Computed values

α-Al2O3 (R-3c, rhombohedral), complex formed by an Y-on-Al substitution and a Zr-on-Al substitution, charge 0, spin 1/2, about C3 symmetry, nucleus: O with 2 Al at 1.83 to 1.84 Å, 1 Zr at 2.16 Å and 1 Y at 2.28 Å, 2.16 Å from the atom with the most spin, mean of 3 alike by PBEsol on HSE06 geometries → a_iso(¹⁷O) -3.94 MHz, anisotropic ¹⁷O hyperfine coupling constant b (A∥ = a + 2b) -3.87 MHz, electric quadrupole interaction constant eQV_zz/h of O-17 -3.19 MHz, Voronoi spin population of the atom 0.045 electrons
monoclinic ZrO2 (P21/c, monoclinic), complex formed by a N-on-O substitution and an Y-on-Zr substitution, charge +3, spin 1/2, on the O site with 3 Zr at a mean 2.09 Å, about C1 symmetry, nucleus: O with 1 N at 1.34 Å and 3 Zr at 2.28 to 2.58 Å, 1.34 Å from the atom with the most spin by DFT-HSE06 → a_iso(¹⁷O) -21.8 MHz, anisotropic ¹⁷O hyperfine coupling constant b (A∥ = a + 2b) -32.7 MHz, electric quadrupole interaction constant eQV_zz/h of O-17 -11.5 MHz, asymmetry parameter η 0.23, Voronoi spin population of the atom 0.172 electrons, spin-up minus spin-down s occupation in the atom's PAW sphere 0.003 electrons
monoclinic HfO2, complex formed by a Nb-on-Hf substitution and a vacancy on the O sublattice, charge +2, spin 1/2, on the O site with 3 Hf at a mean 2.08 Å, about C1 symmetry, nucleus: O with 1 Nb at 1.97 Å and 2 Hf at 2.12 to 2.17 Å, 1.97 Å from the atom with the most spin by r2SCAN on HSE06 geometries (remark: in a test radical the isotropic part was over 25% off the all-electron value) → a_iso(¹⁷O) -1.70 MHz, anisotropic ¹⁷O hyperfine coupling constant b (A∥ = a + 2b) -5.81 MHz
ordered Hf0.5Zr0.5O2 (Pc, monoclinic), Ta-on-Hf substitution, polar orthorhombic phase, Hf and Zr in alternate (001) planes, charge 0, spin 1/2, about C1 symmetry, nucleus: O with 1 Hf at 2.12 Å, 2 Zr at 2.15 to 2.24 Å and 1 Ta at 2.23 Å, 2.23 Å from the atom with the most spin by r2SCAN on HSE06 geometries (remark: in a test radical the isotropic part was over 25% off the all-electron value) → a_iso(¹⁷O) -2.92 MHz, anisotropic ¹⁷O hyperfine coupling constant b (A∥ = a + 2b) -3.13 MHz
periclase (MgO), complex formed by a Ga-on-Mg substitution and a Sc-on-Mg substitution, charge -1, spin 1/2, about C2v symmetry, nucleus: O with 5 Mg at 1.96 to 2.15 Å, 3.64 Å from the atom with the most spin, mean of 2 alike by PBEsol on HSE06 geometries (remark: not a gapped ground state in this method) → a_iso(¹⁷O) -21.0 MHz, anisotropic ¹⁷O hyperfine coupling constant b (A∥ = a + 2b) -2.34 MHz, electric quadrupole interaction constant eQV_zz/h of O-17 0.80 MHz, Voronoi spin population of the atom 0.016 electrons
HfSiO4 (I41/amd), Al on Si's site next to Y on Hf's site, charge -1, spin 1/2, about Cs symmetry, nucleus: O with 1 Si at 1.63 Å and 2 Hf at 2.11 to 2.29 Å, 2.73 Å from the atom with the most spin, mean of 2 alike by DD-PBE0 on HSE06 geometries → a_iso(¹⁷O) -6.80 MHz, anisotropic ¹⁷O hyperfine coupling constant b (A∥ = a + 2b) -5.92 MHz, electric quadrupole interaction constant eQV_zz/h of O-17 2.99 MHz, Voronoi spin population of the atom 0.031 electrons